{"compound": "CaIrVO6", "space_group": "C2/c", "method": "r2SCAN shifted to the HSE06 gap", "refractive index in the long-wavelength limit": 2.56, "high-frequency dielectric constant": 6.57, "refractive index at 589 nm": 3.48, "zero-frequency electronic birefringence Δn(0)": 0.570, "Δn at 589 nm": 1.422, "photon energy at which the direct absorption coefficient reaches 1 μm⁻¹ [eV]": 2.07}